Computed values

DFT (r2SCAN) gives Mn at the Σ7 (21-30)[0001] STGB in hcp Ru (with 1.64 solute atoms per square nanometre) (remark: this method missed its lab check) a minimum segregation energy over all sites, relative to the most stable bulk Ru site (negative if bound) of -0.72 eV.